Within r2SCAN+U, Ni3VO5 (P2/m) is found to have a volumetric mass density of 5.69 g/cc and a formation energy with respect to competing phases of 29 meV atom⁻¹.
WMo2N3 (P-31m) was studied in r2SCAN, where its volumetric mass density equals 10.47 g/cc, its formation energy with respect to competing phases equals 116 meV atom⁻¹, its cohesive energy of the solid equals 6.02 eV atom⁻¹ and its electronic DOS g(EF) equals 0.12 per eV per atom.
Within r2SCAN+rVV10, GeSb2S4 (R-3m) is found to have a volumetric mass density of 4.59 g/cc, a formation energy with respect to competing phases of 95 meV atom⁻¹ and a cohesive energy of the solid of 3.36 eV atom⁻¹.
ScTaO3S (C2/m) was studied in r2SCAN+rVV10, where its volumetric mass density equals 6.28 g/cc, its formation energy with respect to competing phases equals 66 meV atom⁻¹ and its cohesive energy of the solid equals 7.00 eV atom⁻¹.
MgSb2S4 (Pbam) was studied in r2SCAN+rVV10, where its volumetric mass density equals 3.51 g/cc, its formation energy with respect to competing phases equals 61 meV atom⁻¹ and its cohesive energy of the solid equals 3.47 eV atom⁻¹.
CsCoBr3 (P63/mmc) was studied in r2SCAN+rVV10, where its volumetric mass density equals 4.75 g/cc and its formation energy with respect to competing phases equals -6 meV atom⁻¹.
Within r2SCAN+rVV10, TaC2O6 (P-4) is found to have a volumetric mass density of 4.28 g/cc, a formation energy with respect to competing phases of 58 meV atom⁻¹ and a cohesive energy of the solid of 6.51 eV atom⁻¹.
α-ZrNI (Pmmn) was studied in r2SCAN+rVV10, where its volumetric mass density equals 5.30 g/cc, its formation energy with respect to competing phases equals -130 meV atom⁻¹ and its cohesive energy of the solid equals 5.74 eV atom⁻¹. In experiments on it, the density is 5.31 g/cm³ (FeOCl type, X-ray density, X-ray powder diffraction).